DFT (r2SCAN) predicts that Ni on Al's site paired with one Al vacancy in Al3Ni [Pnma] (remark: not checked against measurements; its lowest form is Ni vacancy plus 2 × Ni on Al's site; a lower path may exist; the path runs obliquely to this direction; an unusually small prefactor, for which the harmonic approximation is untested) has a Vineyard attempt frequency (along b) of 0.065 THz.